{"formula": "a-InGaO (In:Ga = 2:1)", "case": "O atom (neighbours Ga at 1.90 Å (which has 5 O), In at 2.13 Å (5 O), In at 2.23 Å (6 O), In at 2.52 Å (7 O)), defect-free, quenched sample 7, 1 eV broadening, energy scale calibrated to ZnO's measured peak", "xc": "r2SCAN with half a core hole", "remark": "not checked against measurements; a learned potential made the glass", "maximum cross-section σ_max of the 1st of 3 O K-edge absorption peaks [Mb]": 1.05, "O K-edge absorption cross section at the 2nd of 3 peaks [Mb]": 0.87, "photoabsorption cross-section σ at the 3rd of 3 O K-edge peaks [Mb]": 0.52}
{"formula": "free-standing Hf0.5Zr0.5O2 slab (parent phase: polar orthorhombic Pca21, orientation: (101), cation layers: 8)", "case": "polar axis c, Hf and Zr in alternate planes, with 1 × (O added as a peroxide) on each face per 37 Å² cell", "xc": "r2SCAN+rVV10", "remark": "not checked against measurements; it may have no barrier to the lower form; only metastable", "vacuum level difference between the polar faces (positive minus negative) [eV]": -2.21}
{"formula": "the reaction SiH2Cl2* → SiHCl2* + H* on Si-terminated MnP-type RhSi(011) (axes b < a < c) precovered with 4.4 CH2CHCH2 per nm²", "case": "1.58 nm² cell", "xc": "rev-vdW-DF2", "remark": "the layer rearranges into a higher form than its reference, and a lower one may exist; DFT didn't follow the whole path", "length of the breaking Si-H bond in the transition state [Å]": 1.54, "absolute value of the transition-state imaginary frequency, frozen slab [1/cm]": 36, "net Bader charge of the adsorbate at the transition state [e]": -0.07, "ZPVE correction to the forward barrier height [eV]": -0.03}
{"formula": "the reaction NH* → H* + N* on Mo(321) precovered with 14.4 NH per nm²", "case": "1.11 nm² cell", "xc": "r2SCAN+rVV10//rev-vdW-DF2", "remark": "the same calculation in rev-vdW-DF2 missed its lab check on clean surfaces' barriers; the layer rearranges into a higher form than its reference, and a lower one may exist; the search may have missed a lower arrangement of the layer", "Ea from the adsorbed reactant [eV]": 0.97, "activation energy of the reverse reaction from the separately adsorbed products [eV]": 1.49, "ΔΔE_TS (covered − clean, each vs. gas phase) [eV]": 0.92}
{"formula": "CF2 on chlorinated α-Al2O3(0001) (5.1 nm⁻² terminal Cl, 5.1 nm⁻² bridging OH)", "case": "coverage 0.73 per nm², intact", "xc": "r2SCAN+rVV10", "remark": "at best metastable, as a reacted form is lower in r2SCAN+rVV10; a bond of the surface opens", "distortion energy of the surface on adsorption [eV]": 3.14, "E_def(adsorbate) [eV]": 0.33, "interaction energy of the deformed adsorbate and surface [eV]": -4.26, "nonlocal dispersion contribution to the adsorption energy [eV]": -0.27, "change in zero-point energy upon adsorption [eV]": 0.12, "highest harmonic vibrational frequency of the adsorbate [1/cm]": 1203}
{"formula": "protonolysis channel of the gas-phase Ga(C2H5)3 + CH3C(O)OH reaction leading to Ga(CH3C(O)O)(C2H5)2 + C2H6", "xc": "transition-state theory with Eckart tunneling on PW6B95-D3(BJ)//ωB97X-D3(BJ)", "remark": "the same calculation in ωB97M-V missed its lab check on rates; overstated, as the saddle lies below the reactants", "log₁₀ of the rate coefficient in cm³ molecule⁻¹ s⁻¹ at 100 °C in the high-pressure limit": -11.5, "log₁₀ of the rate coefficient in cm³ molecule⁻¹ s⁻¹ at 200 °C in the high-pressure limit": -12.3, "log₁₀ of the rate coefficient in cm³ molecule⁻¹ s⁻¹ at 300 °C in the high-pressure limit": -12.8, "log₁₀ of the rate coefficient in cm³ molecule⁻¹ s⁻¹ at 400 °C in the high-pressure limit": -13.2}
{"formula": "second intermediate in the aqueous cleavage of the Si-N bond of Si(NH2)2(OH)-N(SiH3)2 (a cluster model of silicon nitride) by two HF", "case": "3 further explicit waters, etchant at 1 mol/L, its parts already together, associative path; at this point: adduct", "xc": "ωB97M-V/SMD//B3LYP-D4", "Wiberg bond index of the Si–N bond to the leaving group": 0.69, "q_IAO(central Si) [e]": 1.85, "IAO partial charge of the leaving nitrogen atom [e]": -1.35, "Wiberg bond order of the new Si–F bond": 0.59}
{"formula": "Pd2Al3", "sg": "P-3m1, No. 164", "case": "unsupported nanowire of diameter 0.44 nm with its axis along [10-10], made, 7 atoms per repeat, as Al4Pd3", "xc": "RPBE on rescaled r2SCAN geometries", "remark": "this method missed its lab check on elements' work functions; partly reconstructed from the ideal cut; run without spin, though it may be magnetic", "electron work function [eV]": 3.68}
{"formula": "a-GaZnO (Ga:Zn = 1:1)", "case": "Ga atom (bonded to 4 O; 3.54 Å from the defect) at interstitial H (charge -1; as H on metal; nearest metals Zn at 1.6 Å, Zn at 2.2 Å, Zn at 2.4 Å, Zn at 2.8 Å and Ga at 2.8 Å)", "xc": "HSE06 on r2SCAN geometries", "remark": "such values missed their lab check; a learned potential made the glass; usually not the lowest form at this charge; includes a lasting rearrangement of the glass", "C_Q(⁷¹Ga) [MHz]": 26.3}
{"formula": "MoSi2", "sg": "I4/mmm, No. 139", "case": "one B atom captured by the Mo monovacancy, B next to 4 Si and 3 Mo", "xc": "DFT (r2SCAN)", "remark": "not checked against measurements", "vacancy trapping energy of interstitial boron neglecting zero-point energy (positive when trapping is favorable) [eV]": 0.67, "vacancy trapping energy of interstitial boron with zero-point correction (positive when trapping is favorable) [eV]": 0.67}
{"formula": "BiSbTe3", "sg": "P2/m, No. 10", "case": "Br replacing Te, an ordered alloy, on the 1e site with 2 Sb + 4 Bi neighbours at a mean 3.23 Å", "xc": "r2SCAN+rVV10 with HSE06 band edges + a hydrogenic model with r2SCAN's band mass", "remark": "an unsure finite-size correction; spin-orbit coupling matters here, and is left out; this method missed its lab check", "ε(0/+1) − Ev [eV]": 0.60, "Ec − ε(0/+1) [eV]": 0.00}
{"formula": "clean (11-20)-oriented AlN surface", "case": "neutral S atom on N's site, 1.07 nm² cell", "xc": "HSE06-D3(BJ)//r2SCAN+rVV10", "remark": "r2SCAN+rVV10 missed its lab check; the reference has a trapped carrier, so it depends on that one's depth", "segregation energy, L5 → L1, negative if favored [eV]": -3.03, "segregation energy from the fifth atomic layer to the second atomic layer (negative if favourable) [eV]": -1.37, "segregation energy, L5 → L3, negative if favored [eV]": -0.74, "segregation energy from the fifth atomic layer to the fourth atomic layer (negative if favourable) [eV]": -0.32}
{"formula": "a-InZnO (In:Zn = 1:2)", "case": "Zn atom (bonded to 3 O; to 4 O without the defect; 3.69 Å from the defect) at an O vacancy holding one H (charge -1; as H on metal; the missing O was bonded to 4 Zn; nearest metals Zn at 1.7 Å, Zn at 1.8 Å, Zn at 2.3 Å, Zn at 3.2 Å and Zn at 3.4 Å)", "xc": "DFT (r2SCAN)", "remark": "such values missed their lab check; a learned potential made the glass; it may ionize in a larger cell; metals trap two of the electrons, and in HSE06 such forms are almost never as stable as charge +1; includes a lasting rearrangement of the glass", "nuclear quadrupole coupling constant C_Q of ⁶⁷Zn [MHz]": 44.5, "ηQ": 0.26}
{"formula": "O vacancy with added S near the interface of amorphous Al2O3 on β-Ga2O3(-201)", "case": "1.1 Å into the β-Ga2O3 from interface 1", "xc": "HISS", "remark": "one site in one model; shallow levels aren't counted", "thermodynamically stable charge state with Fermi level at the valence band edge of β-Ga2O3 [e]": 2, "stable charge state at EF = CBM of β-Ga2O3 [e]": 0.00}
{"formula": "MoO2 adsorbed on Si-terminated Mo3Si(110) precovered with 8.9 O per nm²", "case": "1.35 nm² cell", "xc": "rev-vdW-DF2", "remark": "the surface itself rearranges; the layer rearranges into a lower form than its reference; the layer has a lower arrangement that the search missed", "minimum adsorbate–surface Mo–Si distance [Å]": 2.42, "shortest Mo(adsorbate)–Mo(surface) bond length [Å]": 2.76, "minimum adsorbate–surface O–Si distance [Å]": 1.69, "d_max(Mo-O) within the adsorbate [Å]": 1.89}
{"formula": "Ga on Cu's site in amorphous Cu50Ta50", "case": "mean over sites", "xc": "RPBE on r2SCAN geometries", "remark": "not checked against measurements; a learned potential made the glass; only 2 sites gave a value; sites were chosen for an easy hop of the host's atom", "binding energy to a neighboring Cu vacancy (positive = attractive) [eV]": 0.16, "migration barrier into a neighboring Cu vacancy [eV]": 0.52}